DFT results

LaMg2P2 [P-3m1, no. 164] was studied in DFT (r2SCAN), where its shear modulus equals 48.7 GPa, its Young's modulus equals 120 GPa, its Poisson ratio equals 0.23, its density equals 3.71 g/cm³, its hydrostatic bulk modulus equals 73.3 GPa and its universal anisotropy index equals 0.26.
Within DFT (r2SCAN), Zn2SnS4 [I-42m, no. 121] is found to have a shear modulus of 24.7 GPa, a Young's modulus of 62.0 GPa, a Poisson ratio of 0.25, a density of 3.97 g/cm³, a hydrostatic bulk modulus of 41.8 GPa and a universal anisotropy index of 1.1.
Within DFT (r2SCAN), NbWPt6 [P-6m2, no. 187] is found to have a shear modulus of 112 GPa, a Young's modulus of 296 GPa, a Poisson ratio of 0.33, a density of 19.4 g/cm³, a hydrostatic bulk modulus of 286 GPa and a universal anisotropy index of 0.27.
Within DFT (r2SCAN), Y2Pd4InSi3 [P-4m2, no. 115] is found to have a shear modulus of 41.2 GPa, a Young's modulus of 112 GPa, a Poisson ratio of 0.36, a density of 7.36 g/cm³, a hydrostatic bulk modulus of 130 GPa and a universal anisotropy index of 0.70.
Sr2LaY [P4mm, no. 99] was studied in DFT (r2SCAN), where its shear modulus equals 10.6 GPa, its Young's modulus equals 26.9 GPa, its Poisson ratio equals 0.26, its density equals 3.72 g/cm³, its hydrostatic bulk modulus equals 19.0 GPa and its universal anisotropy index equals 0.99.
aluminium iodate [P6_3, no. 173] was studied in DFT (r2SCAN), where its shear modulus equals 24.4 GPa, its Young's modulus equals 60.8 GPa, its Poisson ratio equals 0.25, its density equals 4.95 g/cm³, its hydrostatic bulk modulus equals 36.7 GPa and its universal anisotropy index equals 1.7.
Within DFT (r2SCAN), thiospinel Co2MnS4 is found to have a shear modulus of 50.5 GPa, a Young's modulus of 130 GPa, a Poisson ratio of 0.29, a density of 4.46 g/cm³, a hydrostatic bulk modulus of 104 GPa and a universal anisotropy index of 0.12.
Ti2PtAgAl2 [P-6m2, no. 187] was studied in DFT (r2SCAN), where its shear modulus equals 63.9 GPa, its Young's modulus equals 167 GPa, its Poisson ratio equals 0.31, its density equals 7.85 g/cm³, its hydrostatic bulk modulus equals 141 GPa and its universal anisotropy index equals 0.45.